First-principles data

Al3Ga2 in C2/m, #12; PBE; volume 17.2 Å³/atom
GaInLi3 in R3m, #160; PBE (remark: doubtful: it includes the strain energy of another functional's geometry); formation energy -0.31 eV/atom
SnTe4Zr in P2/m, #10, neutral Sn-on-Te antisite defect (Sn(Te)) (next to 2 Sn and 1 Zr), 24-atom supercell, referenced to the pure elements; r²SCAN (remark: doubtful: it includes the strain energy of another functional's geometry); formation energy 0.66 eV
GeO4Sn in I4_1md, #109, (110)-oriented surface, 9.4 Å thick layer; HSE06@PBE; ionization energy 9.34 eV
AlNbO4 in Cmmm, F substituting for O (next to 1 Al and 2 Nb), 1 in 16; PBE; calculated widest gap near the Fermi level 1.082 eV; calculated gap between filled and empty levels 0.195 eV
MoN2Nb in P-6m2, #187, (11-20)-oriented surface, 5.8 Å thick layer; PBE (remark: doubtful: it includes the strain energy of another functional's geometry); surface energy 2.19 J/m2
Nb2CN in P4/mmm, (110) surface, 6.6 Å film; PBEsol; mean distance to the nearest neighbour 2.134 Å; distance between the film's outermost nuclei 4.710 Å; shortest distance between two atoms 2.041 Å
GePt2Si in P2_1/m, #11, (010)-oriented surface, 5.5 Å thick layer; PBEsol; mean distance to the nearest neighbour 2.403 Å; distance between the film's outermost nuclei 3.873 Å; shortest distance between two atoms 2.353 Å
GeS4Sn in I4_1/a, #88, two-dimensional (2D) nanosheet, layer count 1; r2SCAN+D3(BJ); ionization energy 6.06 eV
As2PbPd2 in P4/nmm, #129, neutral Pb-site vacancy (V(Pb)), 30-atom supercell; PBE; density of states within about 0.4 eV of the Fermi level 0.484 states/eV per atom
Al2AsIn2P2Sb in Pmm2, #25; r2SCAN+D3(BJ)-ATM (remark: doubtful); mean electron effective mass 0.17 m_e
GeS2Sn in P2_1/m, #11; HSE06@PBE; calculated smallest direct gap 1.525 eV